Simulation summary

- single Mo adatom on Cu(100) with Al in a quarter of its top layer: transition-state theory on RPBE with r2SCAN+rVV10's prefactor (remark: not checked against measurements; the added element's arrangement is assumed) hopping rate per path in the easiest direction at 25 °C 24000 s⁻¹, hopping rate per path in the easiest direction at 100 °C 1e+06 s⁻¹, hopping rate per path in the easiest direction at 250 °C 7.1e+07 s⁻¹, hopping rate per path in the easiest direction at 400 °C 7.5e+08 s⁻¹